First-principles data

TPSS gives K$_2$Zr$_2$O$_5$ [C2/m, No. 12] (remark: doubtful) a hole mass (harmonic mean over directions) of 3.004 m_e.
vdW-DF2 gives TiWO$_5$ [Pmc2$_1$, No. 26] (+0.75% [100] uniaxial strain) (remark: doubtful) a hole mass (harmonic mean over directions) of 4.342 m_e.
r2SCAN predicts that Sc$_3$GaAl$_2$N$_6$ [Cm, No. 8] (-0.8% [001] uniaxial strain) has a hole mass (harmonic mean over directions) of 0.622 m_e, an energy relative to the unstrained cell of 0.683 meV/atom and a uniaxial stress, positive in tension of -2.063 GPa.
PBEsol gives ZrGeSiN4 [Imma] (remark: doubtful) a hole mass (harmonic mean over directions) of 0.711 m_e.